Computed values

compound	space group	method	V_avg (vs. Li, lower cutoff 1.5 V) [V]	specific capacity Q for Li at potentials ≥ 1.5 V [mAh/g]	volume change on Li uptake down to 1.5 V [%]
MgCrF6	R-3	r2SCAN+U	3.02	563	13